Task: estimate the DFT-r2SCAN result for HgTi₅B₈ (R3̄m, rhombohedral).
Answer: modulus of rigidity (G) 155 GPa and E 374 GPa

Task: estimate the DFT-r2SCAN result for Y₅CaP₂S₄ (C2/m, monoclinic).
Answer: modulus of rigidity (G) 59 GPa and E 145 GPa

Q: What does DFT-PBEsol give for In₅Cd₃Ac₄ (P3m1, trigonal)?
A: The modulus of rigidity (G) is 33 GPa and the E is 82 GPa.

Q: What does r2SCAN+rVV10 give for hafnium oxysulfide (HfOS) (R3m, rhombohedral)?
A: The modulus of rigidity (G) is 71 GPa and the E is 182 GPa.